Computed values

According to rev-vdW-DF2, Ru(acac)(CO)2 adsorbed on Ru(0001) (acac: acetylacetonate) has a q_ads (Bader) of -1.09 e, an adsorption-induced work function change at a coverage of one adsorbate per 1.59 nm² of -0.27 eV and a highest-frequency harmonic mode of the adsorbate of 3028 cm^-1.
According to rev-vdW-DF2, flake-C13 adsorbed on Ir(111) (flake-C13: three fused rings of six bare carbon atoms, around one that they share) has a q_ads (Bader) of -1.61 e, an adsorption-induced work function change at a coverage of one adsorbate per 1.61 nm² of -0.25 eV and a highest-frequency harmonic mode of the adsorbate of 1287 cm^-1.
At the rev-vdW-DF2 level, the SiHSiH adsorbate on Mo(321) shows a q_ads (Bader) of -0.80 e, an adsorption-induced work function change at a coverage of one adsorbate per 1.11 nm² of 0.12 eV and a highest-frequency harmonic mode of the adsorbate of 2019 cm^-1.
At the r2SCAN+rVV10 level, ZrCl4 adsorption on Si(100)-2×1 with a single Cl on each atom of every dimer (coverage 0.85 per nm², intact) shows an adsorbate net charge from Bader analysis of 0.00 e and an adsorption-induced vacuum level shift of 0.14 eV.